DFT results

Crystal & Space group & Theory & Result \\
\hline
BaSrSTe & R3m, No. 160 & PBEsol & directionally averaged hole effective mass (harmonic mean) 0.443 m_e; Hill-averaged shear modulus G_H 23.47 GPa; Hill Young's modulus E_H 58.97 GPa; stiffness matrix element C11 68.25 GPa; stiffness matrix element C12 22.67 GPa \\
Sc2S2Se & Immm, No. 71 & r2SCAN & directionally averaged hole effective mass (harmonic mean) 0.353 m_e \\